crystal & system & theory & remark & r(Ir-H) [Å] & lower end of the Ir–Ir bond-length range [Å] & upper end of the Ir–Ir bond-length range [Å] \\
\hline
adsorbate-free Ir (111) facet & surface Ir atom (bonded to H and 9 Ir; level with the adsorbate-free surface's top heavy atom; one of 3 alike) beside the adsorbed product of the step Ru(EtCp)2 → C14H17Ru* + H* (Ru(EtCp)2 dissociates at a C-H bond of an ethyl's CH3), adsorbate coverage of 0.98 per nm² & r²SCAN+rVV10 & the product may have lower forms & 1.90 & 2.67 & 2.78 \\